Simulation summary

| crystal | space group | system | theory | remark | result | experiment |
|---|---|---|---|---|---|---|
| rock-salt BaO | - | - | DFT (r2SCAN) | - | calculated Eg 2.38 eV | band gap 3.98 eV (NaCl structure, 2 K, direct, at X) |
| orthorhombic PbCa3Se4 | Pmmm, orthorhombic | - | strained cells' levels (r²SCAN, without spin-orbit coupling) | - | deformation potential Ξ of the conduction band 3.0 eV | - |
| La3GdO | Pm-3m | (100) surface | r²SCAN+rVV10 | - | surface formation energy 0.97 J m-2 | - |
| orthorhombic PdNi2S4(1 1 0) surface | Imma, orthorhombic | - | r²SCAN+rVV10 | - | surface formation energy 0.88 J m-2 | - |
| Sc5P2S4 | C2/m | spin-orbit: if heavy | DFT (r2SCAN) | - | electrical resistivity of a square nanowire 8 nm wide at 300 K (r2SCAN, with any SOC correction) 44.7 μΩ·cm | - |
| triclinic Bi2O5S | P1, triclinic | - | DFT (r2SCAN) | - | shear modulus G 32 GPa; Young's modulus (Y) 79 GPa | - |
| orthorhombic BeZn2O3 | Cmc21, orthorhombic | - | r²SCAN+rVV10 | - | V/N 9.8 Å³ per atom | - |
| cubic Tl3Th(1 0 0) surface | Pm-3m, cubic | - | DFT (r2SCAN) | - | surface formation energy 0.84 J m-2 | - |
| orthorhombic Os3ScB4 | Cmcm, orthorhombic | - | a learned potential, quasi-harmonic to first order, on a structure that the potential relaxed and DFT didn't | - | mean linear thermal expansivity at 300 K calculated with a machine-learned force field (MLFF) 5.4 ppm/K; MLIP-predicted mean CLTE, 300 K to 1000 K 6.5 ppm/K; Grüneisen γ (300 K, ML potential) 1.62; constant-volume temperature derivative of pressure at 300 K from a machine-learned force field 4.73 MPa/K; lattice thermal expansion coefficient (1/a)(da/dT) at 300 K with an ML potential 7.4 ppm/K; coefficient of thermal expansion in the b direction at 300 K calculated with a machine learning interatomic potential 3.8 ppm/K | - |
| KN5 | Cmcm | - | hybrid DFT (HSE06) | - | calculated Eg 7.01 eV | - |
| cubic AlTa3 | Pm-3n, cubic | - | r²SCAN, for the best-conducting or the mean polarisation | above a zero of ε1 at 1.17 eV that is too damped to count | lowest plasmon energy (best-conducting or mean polarization) 19.71 eV | - |
| monoclinic W2GaNaO8 | C2/c, monoclinic | - | r²SCAN+U | - | volumetric mass density 7.22 g cm⁻³; energy above the convex hull of competing phases -8 meV per atom | - |
| orthorhombic ScBi3S6 | Pnnm, orthorhombic | - | hybrid DFT (HSE06) | - | calculated smallest valence-to-conduction band separation at the same k-point 2.38 eV; volumetric mass density 5.66 g cm⁻³; energy above the convex hull of competing phases 16 meV per atom | - |
| orthorhombic Ga5Au3Sc2 | Cmc21, orthorhombic | - | DFT (r2SCAN) | - | net magnetization 0.00 Bohr magnetons per atom | - |
| tetragonal Co4Fe3Ge(0 0 1) surface | P4/mmm, tetragonal | - | DFT (r2SCAN) | - | surface formation energy 2.38 J m-2 | - |
| hexagonal GaCo3 | P63/mmc, hexagonal | - | DFT (r2SCAN) | - | ΔHf -0.01 eV per atom | - |
| monoclinic Sn2Tl2S3 | C2/c, monoclinic | - | hybrid DFT (HSE06) | - | calculated smallest valence-to-conduction band separation at the same k-point 1.59 eV; calculated band-gap energy (incl. SOC) 1.30 eV; volumetric mass density 6.02 g cm⁻³; energy above the convex hull of competing phases -9 meV per atom | Sn2Tl2S3 (monoclinic): density 6.54 g/cm³ |
| spinel In2CdS4(3 1 1) surface | - | - | r²SCAN+rVV10 | may be polar | surface formation energy 0.83 J m-2 | - |
| monoclinic RuAlO4 | P21/c, monoclinic | - | DFT (r2SCAN) | - | V/N 9.8 Å³ per atom | - |
| monoclinic RhAlO3 | P21/m, monoclinic | temperature: 300 | Boltzmann equation in PET-MAD, on a structure that the potential relaxed and DFT didn't | - | wave-like tunneling fraction of κL at 300 K from the Boltzmann transport equation with a machine learning potential 0.78 %; 4ph share of the total scattering rate of heat-carrying phonons at 300 K (phonon BTE with an ML potential) 5.1 %; mean free path above which phonons carry half of the heat at 300 K (Boltzmann transport, machine-learned potential) 117.0 nm; MLIP lattice thermal conductivity in the a direction at 300 K from the phonon BTE 20.23 W/m-K; b-axis lattice thermal conductivity at 300 K (machine-learned interatomic potential, phonon BTE) 50.59 W/m-K; lattice thermal conductivity along [001] at 300 K obtained by solving the BTE with MLIP force constants 22.47 W/m-K | - |
| rhombohedral TlHg6Cs3 | R-3m, rhombohedral | - | DFT (r2SCAN) | - | V/N 41.2 Å³ per atom | - |
| monoclinic Ti8ON3 | C2/m, monoclinic | - | DFT (r2SCAN) | - | volumetric mass density 4.97 g cm⁻³; energy above the convex hull of competing phases 20 meV per atom; cohesive energy Ec 6.13 eV per atom; total density of states (TDOS) at EF 0.86 per eV per atom | - |
| K3SbSe3 | P213 | - | AMSET without the carriers' screening of phonons (r²SCAN's bands fitted to HSE06's, with spin-orbit coupling) | - | AMSET-calculated hole mobility μh at 600 K 0.0 cm²/(V s); maximum p-type power factor at 600 K from AMSET 0.6 μW/(cm K²); Seebeck coefficient calculated with AMSET at 600 K and a hole concentration of 10¹⁹ cm⁻³ 578 uV/K; peak p-type ZT at 600 K with an assumed lattice thermal conductivity 0.04; hole drift mobility along the second-best axis at T = 600 K from AMSET 0.0 cm²/(V s); hole POP scattering rate at 600 K (undoped crystal) 842.9 per ps | - |
| rhombohedral BSe | R-3m, rhombohedral | - | G0W0 with spin-orbit coupling | - | calculated Eg 3.10 eV | - |
| monoclinic SnFeLaSrO6 | Pc, monoclinic | - | r²SCAN+U | - | V/N 12.8 Å³ per atom | - |
| tetragonal Ni4TiP2 | P42/mnm, tetragonal | - | DFT (r2SCAN) | - | K0 208 GPa | - |
| orthorhombic Fe4Sr4O11(0 2 1) surface | Cmmm, orthorhombic | - | DFT (r2SCAN) | may be polar | surface formation energy 1.17 J m-2 | - |
| rhombohedral ZrSr4O6 | R-3c, rhombohedral | temperature: 300, mass of: Zr, mass: 178.5 | Boltzmann equation in the hybrid HSE06, with Zr's mass set to 178.5 | - | κC/(κP + κC) at T = 300 K (phonon BTE, HSE06, mass substitution on one element) 19.04 %; proportion of heat-carrying phonon scattering due to 4-phonon interactions at 300 K (Peierls-Boltzmann equation, HSE06 hybrid functional, one element assigned a different mass) 10.6 %; median mean free path for heat conduction at 300 K from the phonon Boltzmann equation with HSE06 and a modified mass for one element 15.1 nm; a-axis lattice thermal conductivity at 300 K (BTE, HSE06, atomic mass of one element modified) 2.11 W/m-K; BTE-calculated LTC along the b axis at 300 K using the HSE06 hybrid functional with one element assigned a different mass 2.11 W/m-K; HSE06 phonon thermal conductivity in the c direction at 300 K from the Boltzmann transport equation with the mass of one atomic species changed 3.23 W/m-K | - |
| orthorhombic CdNaPO4 | Pnma, orthorhombic | - | DFT (r2SCAN) | - | shear modulus G 38 GPa; Young's modulus (Y) 98 GPa | - |
| tetragonal SnBe2SiP4(1 1 0) surface | I-4, tetragonal | - | DFT (r2SCAN) | - | surface formation energy 1.08 J m-2 | - |
| orthorhombic CdMg2TeSe2 | Cmc21, orthorhombic | - | hybrid DFT (HSE06) | - | calculated Eg 2.77 eV | - |
| kesterite ZnCu2SiTe4 | - | - | DD-RSH-CAM with spin-orbit coupling | - | calculated DD-RSH-CAM minimum direct gap minus fundamental gap 0.22 eV | - |